{"formula": "gas-phase dissociative ionization e⁻ + GaH2(NHMe) → GaH2⁺ + NHMe + 2 e⁻", "xc": "ωB97M-V//ωB97X-D3(BJ)", "remark": "not checked against measurements", "thermochemical threshold at 0 K [eV]": 10.61}
{"formula": "dissociative attachment of an electron to an isolated Bi(SiH₃) molecule yielding SiH₃⁻ and atomic Bi", "xc": "ωB97M-V//ωB97X-D3(BJ)", "remark": "not checked against measurements", "thermochemical threshold at 0 K [eV]": 0.62}